Calculated properties

| Crystal | Space group | Case | Method | Calculated band gap [eV] |
|---|---|---|---|---|
| η-AuSn4 | Ccce, no. 68 | (010) slab, 5.9 Å film | HSEsol | 0.00 |
| Cl2O2Pb2Zn | C2/m, no. 12 | - | DFT-HSE06 | 3.53 |